With DFT-PBEsol, we obtain for GaLuO₃ [R3̄c] a median energy of optical transitions of 8.640 eV. With DFT-PBEsol, we obtain for AlAg₂BS₄ [C2] a median energy of optical transitions of 5.647 eV.